Simulation summary

Task: estimate the r2SCAN on HSE06 geometries result for a pair made of silicon substituting for zirconium and an oxygen vacancy in m-zirconium oxide (charge -1, spin 1/2, on the O site with 3 Zr at a mean 2.09 Å, about C1 symmetry, nucleus: O with 1 Si at 1.72 Å and 2 Zr at 2.11 to 2.15 Å, 1.72 Å from the atom with the most spin) (remark: in a test radical the isotropic part was over 25% off the all-electron value).
Answer: ¹⁷O isotropic hyperfine coupling constant -12.1 MHz and electron–nuclear dipolar coupling constant T for ¹⁷O (A∥ = A_iso + 2T) -1.89 MHz

Q: What does ωB97X-D3(BJ) give for the intermediate complex on the reactant side of the transition state for the gas-phase insertion IrCl3 + SiF2 → Ir(SiClF2)Cl2 (2S+1 = 3)?
A: The length of the Ir–Cl bond that is cleaved in the reaction is 2.25 angstrom, the MBO(Ir–Cl) for the bond broken during the reaction is 0.93, the distance between the Ir and Si atoms that become bonded in the reaction is 2.16 angstrom, the Mayer bond order (MBO) of the Ir–Si bond created during the reaction is 1.40, the distance between the Si and Cl atoms that become bonded in the reaction is 3.17 angstrom and the Mayer bond order (MBO) of the Si–Cl bond created during the reaction is 0.11.

Q: What does harmonic transition-state theory on r2SCAN+rVV10//rev-vdW-DF2 give for the bond-breaking step that turns adsorbed SiClI3 into adsorbed SiClI2 plus iodine adatom on Co/Si-terminated CoSi2(110) (remark: the same calculation in rev-vdW-DF2 missed its lab check on barriers)?
A: The log10 of the forward rate constant in s⁻¹ at 200 °C is 10.9, the log10 of the forward rate constant in s⁻¹ at 300 °C is 11.3, the log10 of the forward rate constant in s⁻¹ at 400 °C is 11.6, the lg(k_rev/s⁻¹) at 300 °C, site-normalised, unit coverages is -3.9 and the log10 of the reactive sticking coefficient at 300 °C is 0.0.

Q: What does HSE06 on r2SCAN geometries give for an O atom (bonded to 2 In and 1 Ga; 2.92 Å from the defect) at an O vacancy holding one H (charge -1; as H on metal; the missing O was bonded to 3 Ga; nearest metals Ga at 1.6 Å, In at 2.2 Å, Ga at 2.3 Å, Ga at 2.9 Å and Ga at 3.4 Å) in amorphous In-Ga mixed oxide with a molar In-to-Ga ratio of 1:2 (remark: such values missed their lab check; a learned potential made the glass; metals trap two of the electrons, and in HSE06 such forms are almost never as stable as charge +1)?
A: The ¹⁷O quadrupolar coupling constant C_Q is -4.02 MHz.